Computed values

r²SCAN+rVV10 gives hydrogen in an interstitial position (H_i) in indium arsenide a d_min(H–As), q = +1 of 1.53 Å. B2GP-PLYP-D3(BJ)//ωB97X-D3(BJ) predicts that dissociative electron capture by gaseous P(SiH3)2 to form the P(SiH3)⁻ anion and neutral SiH3 (remark: not checked against measurements) has a thermodynamic energy threshold E_thr at 0 K of 1.33 eV. r²SCAN+SOC predicts that lanthanum aluminum germanide (I41md) (r2SCAN-optimized geometry) has a ρ₀λ product along a (constant mean free path approximation) of 105 ×10⁻¹⁶ Ω m², a product of bulk resistivity and electron mean free path for current along c, with constant mean free path of 152 ×10⁻¹⁶ Ω m² and a ρλ product (constant mean free path, from the direction-averaged conductivity) of 117 ×10⁻¹⁶ Ω m². PBE0-D3(BJ)//ωB97X-D3(BJ) gives gaseous SiPhCl2 (name: dichloro(phenyl)silicon) (remark: not checked against measurements) a vertical ionization energy of 7.93 eV, an adiabatic ionization energy of 6.84 eV, an electron affinity (vertical) of 1.45 eV, an adiabatic electron affinity of 2.21 eV and an anion VDE of 3.05 eV. RPBE//r²SCAN+rVV10 gives the removal of one surface atom as Ru(g) on clean RuAl(110) surface after uptake of 4.0 N atoms/nm² (surface area of 1.00 nm² per cell) (remark: not checked against measurements; an upper bound; r2SCAN+rVV10's magnetism here may be an artefact) a minimum removal energy over the sites sampled, any ligands coming from the surface of 7.44 eV. PBE0-D3(BJ)/SMD//B3LYP-D4 gives the cleavage by aqueous H3PO4 of the Ge–N bond in a Ge(OH)3-NH2 cluster modeling the oxidized surface of germanium nitride (3 extra explicit H2O, [etchant] = 1 M, associative pathway) (remark: this method missed its lab check) a largest free energy barrier at 25 °C measured from the reactants or any preceding minimum of 41.8 kJ mol⁻¹ and a log10 of the reaction rate per bond in 1/s from the Eyring equation at 25 °C with 1 M etchant of 5.5. DFT (r2SCAN) predicts that Si-site F at a (001) planar stacking fault (SF) in titanium disilicide (Fddd) (R = 1/4[110], b < a < c setting) has a fluorine Bader net charge at the nearest site to the fault plane of -0.82 e, a nearest-neighbor distance of F on the site nearest the fault plane of 2.13 Å, a Q_Bader(F), far from the fault of -0.82 e, a shortest interatomic distance to F at a site far from the fault of 2.225 Å and a V_rel (far from the fault) of 0.4 Å^3. scalar-relativistic r²SCAN predicts that a single gas-phase pair of neutral Rh and Xe atoms (lowest state identified, spin-unrestricted SCF) has a net number of unpaired electrons at 0.8 Å of 1, a net number of unpaired electrons at 0.9 Å of 1, a net number of unpaired electrons at 1 Å of 1, a net number of unpaired electrons at 1.1 Å of 1, a net number of unpaired electrons at 1.2 Å of 1 and a net number of unpaired electrons at 1.3 Å of 1. r²SCAN + transition-state theory with a kT/h prefactor predicts that V_O defect in the interface region of a-HfO2 on a-In2O3 (2.6 Å into the amorphous In2O3 from interface 2, total charge +1, reaction: H in the O vacancy → the vacancy + H on a nearby anion) (remark: one path at one site in one model; may include a change elsewhere in the stack; not checked against measurements) has a log10(kf/s⁻¹) with zero-point energy correction at 125 °C of -1.5 and a log10(kf/s⁻¹) with zero-point energy correction at 400 °C of 4.6. rev-vdW-DF2 predicts that Mo(NH2)F6* dissociation to MoF6* + NH2* on β-Mo2N(001) (Mo/N termination) (remark: the barrier may be too low, as DFT didn't follow the whole path) has a Mo–N distance in the transition state, breaking bond of 2.96 Å, a transition-state imaginary-mode wavenumber with immobile slab atoms, sign dropped of 154 cm-1, a Q_ads^TS (Bader, net) of -1.67 e and a change in forward activation energy on including zero-point energy of -0.06 eV. r²SCAN+rVV10 predicts that the band of the umbrella of CH3 bonded to C (3 modes per cell) at the reacting site after the step N-H* + Hf(NEtMe)4 → N-Hf(NEtMe)3* + HNEtMe on α-cristobalite SiO2(101) with 4.9 NH2 per nm² (1.6 nm² cell) (remark: not checked against measurements; one of several forms of this termination; the product may have lower forms) has an IR intensity per cell from the dynamic dipole normal to the surface of 2.8 km/mol. RPBE ΔSCF on r²SCAN+rVV10 geometries predicts that a surface Mo atom (bonded to 2 O, H and 10 Mo; 1.1 Å below the adsorbate-free surface's top heavy atom) beside reacted HBr (split into Br (on Mo) and H (on Mo)) on Mo(110)-(2×1)-O (θ = 1/2, 3-fold hollow sites) (surface coverage 0.89 nm⁻²) (remark: other products may be lower) has a Mo 3d5/2 core-level binding energy relative to EF (calibrated against one experimental peak) of 228.28 eV and a Mo 3d5/2 CLS relative to the substrate component of 0.39 eV.